According to r²SCAN molecular dynamics, the recoil ejection of H from the surface of H-terminated Ge(110) (one H per surface Ge atom) (outermost H atom with 1 H-Ge bond to the surface, 3.397 eV recoil along the outward surface normal, 1.36 nm² cell, 0 K, single trajectory) has an instantaneous restoring force experienced by H at time 2.21 fs of 2.46 eV/Å, an instantaneous restoring force experienced by H at time 4.99 fs of 2.19 eV/Å, an instantaneous restoring force experienced by H at time 8.91 fs of 0.85 eV/Å and an instantaneous restoring force experienced by H at time 14.12 fs of 0.39 eV/Å.
At the TASK on r²SCAN geometries level, cubic BN (F-43m) with Ge/(Ge+B) = 6.25% (5.3×10²¹ cm⁻³) (periodic dopants in charge state q = 0, undoped lattice parameters from r2SCAN, w/o SOC) (remark: not checked against measurements; the Fermi level is uncertain) shows a Fermi energy measured from the bottom of the conduction band of 1.218 eV.